Calculated properties

Formula  Symmetry  Case  Theory  Remark  Result
purple plague (AuAl2)  Fm-3m  -  PW91  -  N(E) within ~0.2 eV of EF 0.306 states/eV per atom; ⟨vF⟩ 10.90 10⁵ m/s
Hf2Ag  Cmmm  -  MS2  doubtful: it includes the strain energy of another functional's geometry  relative energy E_rel (reference: I4/mmm ordering) 230.2 meV per atom
As2 W1  No. 12  biaxial ε∥ = -2.4%, (010) plane  PET-OMat-S (machine-learned potential)  -  strain-induced change in total energy 17.67 meV per atom; average in-plane stress (tensile positive) -6.861 GPa
B2 N1 P1  -  two-dimensional structure, +1.6% uniaxial strain along the shortest lattice vector  GFN1-xTB (tight binding)  -  directional harmonic mean hole mass ⟨1/mh*⟩⁻¹ 0.328 m_e; strain-induced change in total energy 4.301 meV per atom; uniaxial stress (tension positive) 2.388 N/m
Co1 Cr1 F6 K1  No. 15  -  PBE+U  -  largest local magnetic moment (spin contribution) 2.910 μ_B
Hf1 N1  No. 194  (0001) biaxial strain, ε∥ = +1%, ε⊥ = 0  PW91  doubtful  ⟨vF⟩ 4.707 10⁵ m/s
C2 Si1 Zr1  No. 186  -  GGA-PBEsol  -  calculated electronic band gap 0.78 eV
Mo1 N3 Ti2  No. 71  under 8 GPa  GGA-PBE  -  calculated electronic band gap 0.00 eV